Compound; Space group; Method; Remark; Formation energy [eV per atom]
Na2In2Se3Te; C2; HSE06 hybrid DFT; -; -0.89
As1 Ca2 Si1 Zn2; P-6m2; PET-OMAD-S (machine-learned potential); -; -0.58
Ag1 Mg1 Na1 Si1 Te4; I-4; DFT-LDA; doubtful: it includes the strain energy of another functional's geometry; -0.37
Hg6 S2 Se5 Zn1; R3m; HSE06 hybrid DFT; -; -0.36